DFT results

lone tin atom on a free-standing one-layer 1H-MoTe₂ membrane with one missing Te atom in the top face was studied in rev-vdW-DF2 on r²SCAN+rVV10 geometries (remark: not checked against measurements; assumes that the spin changes freely), where its energy barrier for penetration through the sheet from above, measured from the landing site equals 4.29 eV and its through-sheet diffusion barrier from below, starting at the landing site equals 1.77 eV.
a single S atom on free-standing graphene with a six-atom, one-ring hole whose 6 edge atoms are each terminated by one F was studied in RPBE-D3(0) on r²SCAN+rVV10 geometries (remark: r2SCAN+rVV10 missed the one such barrier measured; the atom probably desorbs more easily than it passes; partly strain, at r2SCAN+rVV10's lattice constant), where its Ea for sheet penetration from the landing site equals 1.76 eV.
single S atom on free-standing 1L h-BN with a 21.8° 5–7 tilt grain boundary and B–B bonds (two-sided asymmetry of the relaxed defect, with one side defined as upper) was studied in rev-vdW-DF2 on r²SCAN+rVV10 geometries (remark: r2SCAN+rVV10 missed the one such barrier measured; bonds of the sheet break open; a lower site may be missing; the atom probably desorbs more easily than it passes; partly strain, at r2SCAN+rVV10's lattice constant), where its penetration barrier from the landing site, approaching from above equals 4.67 eV and its barrier for passage through the layer for an atom arriving from below, measured from where it lands equals 3.65 eV.
one B atom on free-standing monolayer 1H-MoS2 with two S vacancies, one in each face and as close as they can be was studied in RPBE-D3(0) on r²SCAN+rVV10 geometries (remark: r2SCAN+rVV10 missed the one such barrier measured; bonds of the sheet break open; only between two bound sites, not for getting free; leaving the opening costs more; partly strain, at r2SCAN+rVV10's lattice constant), where its Ea for sheet penetration from the landing site equals 0.70 eV.
Within HSE06+rVV10 on r²SCAN+rVV10 geometries, single Nb atom on freestanding 1T-PtSe₂ monolayer with two Se vacancies at nearest sites on opposite faces (remark: not checked against measurements; may not be converged; a trap on the path costs more to leave) is found to have a barrier to cross the sheet from its landing position of 0.94 eV.
single H atom on free-standing 1L h-BN with a 5-7-7-5 Stone–Wales defect (two-sided asymmetry of the relaxed defect, with one side defined as upper) was studied in HSE06-D3(BJ) on r²SCAN+rVV10 geometries (remark: r2SCAN+rVV10 missed the one such barrier measured; the atom heals the defect; the atom probably desorbs more easily than it passes; partly strain, at r2SCAN+rVV10's lattice constant), where its penetration barrier from the landing site, approaching from above equals 1.50 eV and its barrier for passage through the layer for an atom arriving from below, measured from where it lands equals 1.71 eV.